Calculated properties

We ran HSE06 on tetragonal Cu₂YGaS₄ (space group I-4) (remark: doubtful) and found that its hole mass (harmonic mean over directions) is 1.771 m_e.
We ran r2SCAN on orthorhombic SrTaNO₂ (space group Ima2) and found that its hole mass (harmonic mean over directions) is 0.518 m_e.
We ran PBEsol on monoclinic Sr₂CaSnTe₄ (space group P2/m) and found that its hole mass (harmonic mean over directions) is 0.812 m_e, its shear modulus (Hill average) is 22.63 GPa, its Young's modulus (Hill average) is 56.94 GPa, its Poisson's ratio (Hill average) is 0.258 and its longitudinal speed of sound in a polycrystal is 3.658 km/s.
When orthorhombic NiCuC₄N₄ (space group Cmcm) is calculated with r2SCAN+D3(BJ) (remark: doubtful), the hole mass (harmonic mean over directions) is 3.201 m_e.
We ran WC on Ca6SnO8 (space group Fm-3m) and found that its hole mass (harmonic mean over directions) is 1.063 m_e.
When tetragonal Ca₅Sb₂OTe (space group P4/mmm) is calculated with PBEsol, the hole mass (harmonic mean over directions) is 0.204 m_e, the shear modulus (Hill average) is 30.42 GPa, the Young's modulus (Hill average) is 75.50 GPa, the elastic constant C11 is 99.30 GPa and the elastic constant C12 is 26.08 GPa.
We ran LAK on monoclinic Sb₄SSeTe₄ (space group Pm) (remark: doubtful) and found that its hole mass (harmonic mean over directions) is 0.248 m_e.
When Al4P3As (space group Amm2) is calculated with optB86b-vdW, the hole mass (harmonic mean over directions) is 0.326 m_e.
When orthorhombic In₃Ga₂As₅ (space group Imm2) is calculated with HISS, the hole mass (harmonic mean over directions) is 0.134 m_e.
When hexagonal NaIrTe₂ (space group P6₃/mmc) is calculated with HSE06 (remark: doubtful), the hole mass (harmonic mean over directions) is 0.511 m_e.
When orthorhombic CdHg₂Zn₃Te₆ (space group Pmm2) is calculated with r2SCAN, the hole mass (harmonic mean over directions) is 0.145 m_e.
When K2LiAs (space group R3m) is calculated with PBEsol (remark: doubtful: two programs disagree under PBEsol), the hole mass (harmonic mean over directions) is 0.268 m_e.